Simulation summary

Compound	Symmetry	Theory	Result	experimental value
triclinic AuSm3O6	P-1, triclinic	HSE	electronic permittivity 4.41; refractive index 2.10; birefringence 0.276; reflectance below the gap 0.126; electronic polarisability 18.3 Å³ per formula unit	-
shandite SnInCo3S2	-	HSE	electronic permittivity 20.1; refractive index 4.49; birefringence 1.064; reflectance below the gap 0.404; electronic polarisability 22.2 Å³ per formula unit	-
Se2S	C2	r2SCAN and r2SCAN+rVV10	electronic permittivity 8.18; ionic permittivity 0.70; refractive index 2.86; birefringence 0.852; reflectance below the gap 0.232; electronic polarisability 13.2 Å³ per formula unit	-
triclinic Mo2La2O9	P1, triclinic	r²SCAN	electronic permittivity 4.37; ionic permittivity 18.0; refractive index 2.09; birefringence 0.110; reflectance below the gap 0.124; electronic polarisability 23.4 Å³ per formula unit	-
monoclinic Mo2ZrO8	C2/c, monoclinic	r²SCAN	electronic permittivity 4.55; ionic permittivity 9.07; refractive index 2.13; birefringence 0.078; reflectance below the gap 0.131; electronic polarisability 18.6 Å³ per formula unit	-
B1 NaBr	-	HSE	electronic permittivity 2.74; refractive index 1.66; birefringence 0.000; reflectance below the gap 0.061; electronic polarisability 4.50 Å³ per formula unit	electronic permittivity = 2.62 (NaCl structure, square of refractive index), refractive index = 1.62 (rocksalt, single crystal)
orthorhombic InMgYTe3	Cmcm, orthorhombic	r2SCAN and r2SCAN+rVV10	electronic permittivity 8.95; refractive index 2.99; birefringence 0.108; reflectance below the gap 0.249; electronic polarisability 33.6 Å³ per formula unit; highest polar longitudinal frequency 292 cm-1	-
cubic Cs2Ba2C3O9	I2_13, cubic	r²SCAN	electronic permittivity 2.65; ionic permittivity 5.21; refractive index 1.63; birefringence 0.000; reflectance below the gap 0.057; electronic polarisability 23.6 Å³ per formula unit	-